Simulation summary

compound	space group	system	method	WF [eV]
tetragonal InZn₂Au₂	P4/mbm, #127	(100)-oriented surface, 3.9 Å film	hybrid DFT (HSE06)	4.37
Zr₂ScMg	-	thin film exposing the (110) face, about 9 Å thick, with Li for the outermost Mg	DFT (r2SCAN)	3.46
rhombohedral BaBiO3	R-3	(10-10) surface, 5.3 Å film	DFT (r2SCAN)	4.85
Au3Sn2Bi2	C2/m	(110) surface, 12.1 Å film	hybrid DFT (HSE06)	4.46
orthorhombic Ni₂CaP₄	Fddd, #70	(100)-oriented surface, 3.8 Å film	DFT (PBEsol)	4.44
tetragonal La₄Ba₂As₃N₂	I4/mmm, #139	(101)-oriented surface, 9.5 Å film	hybrid DFT (HSE06)	2.22
Sn₃Cu₂	-	thin film exposing the (0001) face, about 13 Å thick, with In for the outermost Sn	DFT (PBEsol)	4.02
Ta2TiPt2Se10	Cm	sheet, 1 layer	DFT (LDA)	5.28
Sc4CP2	Pbam	(010) surface, 15.5 Å film	DFT (r2SCAN)	2.76
Al₃Rh₂Nb	-	thin film exposing the (110) face, about 8 Å thick (on the ordered crystal's own axes), with Cu for the outermost Al	DFT (r2SCAN)	4.52
Ru2GeSi	P21	(100) surface, 9.5 Å film	optB88-vdW	4.85
hexagonal Al₂NiPtTi₂	P6̄m2, #187	(112̄0)-oriented surface, 8.7 Å film	SOGGA	4.74